{"formula": "magnesium sulfide", "sg": "P-43m", "xc": "DD-RSH-CAM", "calculated excess of the least direct gap over the band gap by DD-RSH-CAM [eV]": 0.00}
{"formula": "F5K3OSn", "sg": "P2_1", "xc": "DD-RSH-CAM with spin-orbit coupling", "calculated excess of the least direct gap over the band gap by DD-RSH-CAM [eV]": 0.00}
{"formula": "zinc aluminum selenide", "sg": "Imma", "xc": "DD-RSH-CAM with spin-orbit coupling", "calculated excess of the least direct gap over the band gap by DD-RSH-CAM [eV]": 0.00}
{"formula": "Li11TiP5", "sg": "Cm", "xc": "DD-RSH-CAM", "calculated excess of the least direct gap over the band gap by DD-RSH-CAM [eV]": 0.35}
{"formula": "tetragonal ErLiO2", "xc": "DD-RSH-CAM", "remark": "4f levels left out", "calculated excess of the least direct gap over the band gap by DD-RSH-CAM [eV]": 0.03}
{"formula": "BeAlBO4", "sg": "Pnma", "xc": "DD-RSH-CAM", "calculated excess of the least direct gap over the band gap by DD-RSH-CAM [eV]": 0.02}
{"formula": "potassium oxide", "sg": "P4_2/mnm", "xc": "DD-RSH-CAM", "calculated excess of the least direct gap over the band gap by DD-RSH-CAM [eV]": 0.09}
{"formula": "niobium oxyphosphate", "sg": "C2/c", "xc": "DD-RSH-CAM with spin-orbit coupling", "calculated excess of the least direct gap over the band gap by DD-RSH-CAM [eV]": 0.01}
{"formula": "Cd3HgTe5Tl2", "sg": "Cm", "xc": "DD-RSH-CAM with spin-orbit coupling", "calculated excess of the least direct gap over the band gap by DD-RSH-CAM [eV]": 0.07}
{"formula": "potassium chlorate", "sg": "I-42m", "xc": "DD-RSH-CAM", "calculated excess of the least direct gap over the band gap by DD-RSH-CAM [eV]": 0.02}
{"formula": "Ca3N2", "sg": "Pnma", "xc": "DD-RSH-CAM", "calculated excess of the least direct gap over the band gap by DD-RSH-CAM [eV]": 0.00}
{"formula": "LaF3", "sg": "Pm-3n", "xc": "DD-RSH-CAM with spin-orbit coupling", "calculated excess of the least direct gap over the band gap by DD-RSH-CAM [eV]": 0.12}
{"formula": "pyrite-type germanium dioxide", "xc": "DD-RSH-CAM with spin-orbit coupling", "calculated excess of the least direct gap over the band gap by DD-RSH-CAM [eV]": 0.00}
{"formula": "monoclinic gallium telluride", "xc": "DD-RSH-CAM with spin-orbit coupling", "calculated excess of the least direct gap over the band gap by DD-RSH-CAM [eV]": 0.01}
{"formula": "SrY2O4", "sg": "P-6", "xc": "DD-RSH-CAM with spin-orbit coupling", "calculated excess of the least direct gap over the band gap by DD-RSH-CAM [eV]": 0.01}
{"formula": "Cs2I4Sn", "sg": "Cmce", "xc": "DD-RSH-CAM with spin-orbit coupling", "calculated excess of the least direct gap over the band gap by DD-RSH-CAM [eV]": 0.00}
{"formula": "As4Ga2SiZn", "sg": "I-4", "xc": "DD-RSH-CAM with spin-orbit coupling", "calculated excess of the least direct gap over the band gap by DD-RSH-CAM [eV]": 0.05}
{"formula": "AgSnF5·H2O", "sg": "Pc", "xc": "DD-RSH-CAM with spin-orbit coupling", "calculated excess of the least direct gap over the band gap by DD-RSH-CAM [eV]": 0.04}
{"formula": "B2Ba2F14Si", "sg": "P1", "xc": "DD-RSH-CAM with spin-orbit coupling", "calculated excess of the least direct gap over the band gap by DD-RSH-CAM [eV]": 0.00}
{"formula": "MgSe", "sg": "P4222", "xc": "DD-RSH-CAM with spin-orbit coupling", "calculated excess of the least direct gap over the band gap by DD-RSH-CAM [eV]": 0.01}
{"formula": "magnesium metasilicate", "sg": "Cmme", "xc": "DD-RSH-CAM", "calculated excess of the least direct gap over the band gap by DD-RSH-CAM [eV]": 0.45}
{"formula": "AlPO4", "sg": "P-6m2", "xc": "DD-RSH-CAM", "calculated excess of the least direct gap over the band gap by DD-RSH-CAM [eV]": 1.02}
{"formula": "Ga2GeO8SiSr", "sg": "P2_1/c", "xc": "DD-RSH-CAM with spin-orbit coupling", "calculated excess of the least direct gap over the band gap by DD-RSH-CAM [eV]": 0.00}
{"formula": "Rb3SeS2", "sg": "Immm", "xc": "DD-RSH-CAM with spin-orbit coupling", "calculated excess of the least direct gap over the band gap by DD-RSH-CAM [eV]": 0.23}